{"compound": "bare W(110)", "system": "surface W atom (bonded to H and 10 W, and to C of the adsorbate; level with the adsorbate-free surface's top heavy atom; one of 3 alike) beside reacted GaMe3 (split into CH3Ga (on W) and 2 × CH3 (on W)), coverage 0.88 per nm²", "method": "r2SCAN ΔSCF on r2SCAN+rVV10 geometries", "remark": "its lab check passed, but had no case like this; other products may be lower", "W 4f7/2 BE (vs. EF, one-point calibration to experiment) [eV]": 31.25, "ΔEB(W 4f7/2) relative to the substrate line [eV]": -0.14, "W 4f7/2 core-level shift excluding final-state screening, relative to the same line of the substrate [eV]": 0.03, "final-state contribution to the W 4f7/2 core-level shift relative to the substrate peak [eV]": -0.17}